DFT results

At the r²SCAN level, amorphous La2Si2O7 with one added In atom (charge +2, mean over cells' lowest sites) (remark: this method missed its lab check; a learned potential made the glass) shows a NN distance around In of 2.12 Å.